Computed values

With r²SCAN, we obtain for YSc2AlN4 in Pmmm, #47 an E_form of -1.8 eV atom⁻¹.